r2SCAN gives the (10-1) surface of Sr2SiS4 [P21] a surface energy γ of 0.32 J/m2.

r2SCAN gives a cubic magnesium chromium selenide MgCr2Se4(111) slab [Fd-3m, cubic] a surface energy γ of 0.87 J/m2.

r2SCAN predicts that a triclinic hafnium tin oxide Hf3SnO8(-111) slab [P1, triclinic] has a surface energy γ of 1.35 J/m2.

r2SCAN predicts that the (017) surface of Mn3Al4 [Immm] has a surface energy γ of 1.48 J/m2.

r2SCAN gives a tetragonal potassium terbium telluride KTbTe4(110) slab [P4/nbm, tetragonal] a surface energy γ of 0.35 J/m2.

r2SCAN predicts that an orthorhombic LiBa3Zr5Ta3O21(112) slab [Cmc2_1, orthorhombic] has a surface energy γ of 1.17 J/m2.

r2SCAN+rVV10 predicts that the (10-10) surface of Bi6TeO12 [R-3] has a surface energy γ of 0.50 J/m2.

r2SCAN gives the (10-10) surface of TlSb [P63mc] a surface energy γ of 0.23 J/m2.

r2SCAN predicts that the (010) surface of monoclinic Na2Ti6O13 (disodium hexatitanate) [C2/m, monoclinic] has a surface energy γ of 0.91 J/m2.

r2SCAN gives a monoclinic Na2MgGeO4(230) slab [Pc, monoclinic] (remark: may be polar) a surface energy γ of 0.93 J/m2.

r2SCAN+rVV10 predicts that a tetragonal magnesium cadmium zinc sulfide Mg2CdZn2S5(100) slab [I-4m2, tetragonal] has a surface energy γ of 0.68 J/m2.

r2SCAN predicts that a tetragonal silver indium gallium sulfide Ag2InGaS4(001) slab [I-42m, tetragonal] has a surface energy γ of 0.37 J/m2.

r2SCAN predicts that an orthorhombic praseodymium copper silicide Pr3Cu4Si4(112) slab [Immm, orthorhombic] has a surface energy γ of 1.36 J/m2.

r2SCAN predicts that the (001) surface of Zr6C3O2 [C2/m] has a surface energy γ of 1.63 J/m2.

r2SCAN predicts that the (0001) surface of Sc4Ni3Ga [R-3m] (no spin) has a surface energy γ of 1.54 J/m2.

r2SCAN gives the (10-10) surface of V4SiC3 [P63/mmc] a surface energy γ of 1.72 J/m2.

r2SCAN+rVV10 gives the (211) surface of CaLa2Se4 [I-42d] a surface energy γ of 0.80 J/m2.

r2SCAN predicts that a monoclinic Zn3TeSe2(33-1) slab [Cc, monoclinic] has a surface energy γ of 0.37 J/m2.

r2SCAN+rVV10 predicts that a monoclinic lanthanum tin oxide La2SnO5(10-1) slab [C2/c, monoclinic] has a surface energy γ of 0.94 J/m2.

r2SCAN gives the (01-12) surface of HgZnTeS [R3m] a surface energy γ of 0.07 J/m2.

r2SCAN predicts that an orthorhombic lanthanum bismuth selenide La5Bi4Se(010) slab [Immm, orthorhombic] has a surface energy γ of 0.50 J/m2.

r2SCAN predicts that a monoclinic niobium nickel silicide Nb3NiSi3(10-1) slab [C2/m, monoclinic] (no spin) has a surface energy γ of 2.31 J/m2.

r2SCAN+rVV10 gives a rhombohedral Bi2TeS2(0001) slab [R-3m, rhombohedral] a surface energy γ of 0.15 J/m2.

r2SCAN+rVV10 gives a monoclinic Sr2CaWO6(10-2) slab a surface energy γ of 1.39 J/m2.

r2SCAN gives a cubic scandium niobium oxide Sc3NbO(210) slab [Pm-3m, cubic] a surface energy γ of 1.42 J/m2.

r2SCAN+rVV10 predicts that a tetragonal Mg2SnGeP4(110) slab [I-4, tetragonal] has a surface energy γ of 0.92 J/m2.

r2SCAN gives a monoclinic rubidium silver hafnium telluride RbAgHfTe3(10-1) slab [P2_1/m, monoclinic] a surface energy γ of 0.24 J/m2.

r2SCAN gives a hexagonal hafnium gallium carbide Hf2GaC(10-11) slab [P6_3/mmc, hexagonal] a surface energy γ of 2.19 J/m2.

r2SCAN predicts that the (11-20) surface of rhombohedral RbRuF6 (rubidium hexafluororuthenate(V)) [R-3m, rhombohedral] has a surface energy γ of 0.11 J/m2.

r2SCAN predicts that the (103) surface of Ag5B3 [I4/mcm] has a surface energy γ of 0.40 J/m2.

r2SCAN gives a hexagonal thulium manganese germanide TmMn6Ge6(10-10) slab [P6/mmm, hexagonal] a surface energy γ of 1.41 J/m2.

r2SCAN predicts that an orthorhombic lithium copper zirconium telluride LiCuZrTe3(100) slab [Pnma, orthorhombic] has a surface energy γ of 0.13 J/m2.